First-principles data

- α-cristobalite SiO2(101) with a single-silanol density of 4.9 nm⁻², reaction O-SiH3* + AcOH → O-SiH2(OAc)* + H2 (co-reactant's ligand exchange; following O-H* + SiH3(NiPr2) → O-SiH3* + HNiPr2; the grafted Si is bonded to one O of the surface), computational cell spanning 1.63 nm^2: r2SCAN+rVV10 length of the new Si-O bond in the product 1.69 Å
- hydroxylated monoclinic HfO2(-111), with 2.3 terminal OH and 2.3 bridging OH per nm², band of the C-C stretch of CH3 bonded to C (2 modes per cell) at the reacting site after the step O-H* + GaEt3 → O-GaEt2* + C2H6, 1.3 nm² cell: PBEsol (remark: the product may have lower forms) mean length of the stretching bonds 1.526 Å